1. HfPdAl2 (Cmcm): r2SCAN σ_abs/V for a small spherical nanoparticle in water at λ = 400–700 nm 15 μm²/μm³, σ_abs/V for a small spherical nanoparticle in water at λ = 700–1350 nm 4.4 μm²/μm³
2. Mg3Hf2Zr2 (Cmmm): r2SCAN σ_abs/V for a small spherical nanoparticle in water at λ = 400–700 nm 13 μm²/μm³, σ_abs/V for a small spherical nanoparticle in water at λ = 700–1350 nm 3.2 μm²/μm³
3. Y2ZnS (Cmcm, orthorhombic): r2SCAN σ_abs/V for a small spherical nanoparticle in water at λ = 400–700 nm 37 μm²/μm³, σ_abs/V for a small spherical nanoparticle in water at λ = 700–1350 nm 6.0 μm²/μm³
4. Sc5Ni2Te (I4/mcm, tetragonal): r2SCAN σ_abs/V for a small spherical nanoparticle in water at λ = 400–700 nm 17 μm²/μm³, σ_abs/V for a small spherical nanoparticle in water at λ = 700–1350 nm 6.0 μm²/μm³
5. LaCu4Ga (Cmmm, orthorhombic): r2SCAN σ_abs/V for a small spherical nanoparticle in water at λ = 400–700 nm 25 μm²/μm³, σ_abs/V for a small spherical nanoparticle in water at λ = 700–1350 nm 3.7 μm²/μm³
6. SrMg6In6 (Immm): r2SCAN σ_abs/V for a small spherical nanoparticle in water at λ = 400–700 nm 8.9 μm²/μm³, σ_abs/V for a small spherical nanoparticle in water at λ = 700–1350 nm 2.9 μm²/μm³
7. TiRe (Pm-3m, cubic): r2SCAN σ_abs/V for a small spherical nanoparticle in water at λ = 400–700 nm 13 μm²/μm³, σ_abs/V for a small spherical nanoparticle in water at λ = 700–1350 nm 5.6 μm²/μm³
8. EuAgSb (P63/mmc, hexagonal): r2SCAN+rVV10 σ_abs/V for a small spherical nanoparticle in water at λ = 400–700 nm 11 μm²/μm³, σ_abs/V for a small spherical nanoparticle in water at λ = 700–1350 nm 2.6 μm²/μm³
9. Gd2Ni2Cu (Immm, orthorhombic): r2SCAN σ_abs/V for a small spherical nanoparticle in water at λ = 400–700 nm 15 μm²/μm³, σ_abs/V for a small spherical nanoparticle in water at λ = 700–1350 nm 5.4 μm²/μm³
10. Ba3Rh4In2 (C2/m, monoclinic): r2SCAN σ_abs/V for a small spherical nanoparticle in water at λ = 400–700 nm 17 μm²/μm³, σ_abs/V for a small spherical nanoparticle in water at λ = 700–1350 nm 5.5 μm²/μm³
11. Tl2Ra3O5Cl2 (I4/mmm, tetragonal): r2SCAN σ_abs/V for a small spherical nanoparticle in water at λ = 400–700 nm 5.0 μm²/μm³, σ_abs/V for a small spherical nanoparticle in water at λ = 700–1350 nm 2.8 μm²/μm³
12. LaPd2ZnGa (I-4m2, tetragonal): r2SCAN σ_abs/V for a small spherical nanoparticle in water at λ = 400–700 nm 24 μm²/μm³, σ_abs/V for a small spherical nanoparticle in water at λ = 700–1350 nm 4.7 μm²/μm³
13. La2YFeBi (P4/mmm, tetragonal): r2SCAN+rVV10 σ_abs/V for a small spherical nanoparticle in water at λ = 400–700 nm 12 μm²/μm³, σ_abs/V for a small spherical nanoparticle in water at λ = 700–1350 nm 6.1 μm²/μm³
14. LaCuIn2 (I4/mmm, tetragonal): r2SCAN σ_abs/V for a small spherical nanoparticle in water at λ = 400–700 nm 20 μm²/μm³, σ_abs/V for a small spherical nanoparticle in water at λ = 700–1350 nm 3.3 μm²/μm³
15. LaWMoSi2C (Pmmm, orthorhombic): r2SCAN σ_abs/V for a small spherical nanoparticle in water at λ = 400–700 nm 13 μm²/μm³, σ_abs/V for a small spherical nanoparticle in water at λ = 700–1350 nm 4.9 μm²/μm³
16. SrIn6 (P4/nbm, tetragonal): r2SCAN σ_abs/V for a small spherical nanoparticle in water at λ = 400–700 nm 9.9 μm²/μm³, σ_abs/V for a small spherical nanoparticle in water at λ = 700–1350 nm 3.2 μm²/μm³